DFT results

[DFT-r2SCAN] Cd₂PbSe₃ [C2/c], neutral vacant Cd site (site 1 of 2), 36-atom simulation cell: average outward breathing displacement of the defect's nearest neighbours = 0.140 Å, largest displacement of a host atom = 0.202 Å
[DFT-PBEsol] ordered Mg₀.₄Hg₀.₂Zn₀.₄S [Cm], neutral vacant S site (next to 3 Mg and 1 Zn), 30-atom simulation cell: average outward breathing displacement of the defect's nearest neighbours = -0.291 Å, largest displacement of a host atom = 0.477 Å
[DFT-r2SCAN] SnAg₂RaSe₄ [I222], neutral Se antisite on the Sn site, 32-atom simulation cell: average outward breathing displacement of the defect's nearest neighbours = 0.009 Å, largest displacement of a host atom = 0.031 Å
[DFT-r2SCAN] Co₃FeB₄ [Pm], neutral vacant Co site (site 2 of 3), 32-atom simulation cell: average outward breathing displacement of the defect's nearest neighbours = -0.010 Å, largest displacement of a host atom = 0.065 Å